DFT results

BLYP predicts that BaCa₂Ni₃Sn₃Ge₆ (Fmm2, no. 42) has a near-Fermi-level density of states (DOS, window half-width ≈ 0.4 eV) of 0.399 states/eV per atom.